Computed values

According to r2SCAN on HSE06 geometries, Si on Hf's site next to Si on Hf's site in monoclinic HfO2 [P21/c] (charge +1, spin 1/2, about C1 symmetry, nucleus: O with 3 Hf at 2.07 to 2.17 Å and 1 O at 2.13 Å, 2.13 Å from the atom with the most spin) has an eQV_zz/h at the ¹⁷O nucleus of -5.89 MHz and a net unpaired spin inside the atomic Voronoi polyhedron of 0.437 electrons.